At the LDA level, hexagonal Ti2PBr (space group No. 187) (-1% biaxial strain parallel to (0001)) shows a calculated electronic band gap of 0.00 eV.
According to r2SCAN, Li3Te4TaO12 (space group P1) has an electron effective mass m* of 1.43 m0.